{"compound": "ordered W₀.₇₅Mo₀.₂₅S₁.₅Se₀.₅", "space_group": "Cm", "system": "2D sheet, 2 ML", "method": "LDA", "computed smallest direct gap [eV]": 1.312}
{"compound": "In4Sb2AsP", "space_group": "P-42m", "method": "PET-OMat-S+D3(BJ) (machine-learned potential)", "bulk modulus [GPa]": 49}
{"compound": "VFe₂Co", "space_group": "P4/mmm", "system": "(1 1 0) surface plane, slab thickness = 6.1 Å", "method": "PBEsol", "remark": "doubtful", "surface energy [J/m²]": 2.69}
{"compound": "ordered Hf₀.₅Ti₀.₅SSe", "space_group": "Pm", "system": "2D sheet, thickness 1 layer", "method": "PBE", "remark": "doubtful: it includes the strain energy of another functional's geometry", "formation energy [eV per atom]": -1.32}
{"compound": "TiTaSi4", "space_group": "C2", "system": "Mo substituting for Ti, 1 in 5", "method": "r2SCAN", "lattice constant a [Å]": 3.526, "lattice constant b [Å]": 13.84, "lattice constant c [Å]": 3.564, "mean distance from the doped site to its 10 nearest neighbours [Å]": 2.652, "change in volume per atom [%]": 0.228}
{"compound": "ordered In₀.₄Ga₀.₄Al₀.₂As", "space_group": "R3m", "system": "(112̄0) surface plane, slab thickness = 4.2 Å", "method": "HSEsol", "electron affinity [eV]": 3.48}
{"compound": "Sr2Pd3AuGe4", "space_group": "C222", "method": "r2SCAN", "density of states within about 0.4 eV of the Fermi level [states/eV per atom]": 0.471, "energy of mixing from SrPd2Ge2 and SrAu2Ge2 in the I4/mmm structure [meV/atom]": -0.837}
{"compound": "YScIn₂N₄", "space_group": "P4/mmm", "system": "neutral Y-on-Sc antisite defect (YSc), relative to the pure elements, supercell of 32 atoms", "method": "LDA", "remark": "doubtful: it includes the strain energy of another functional's geometry", "formation energy [eV]": 0.18}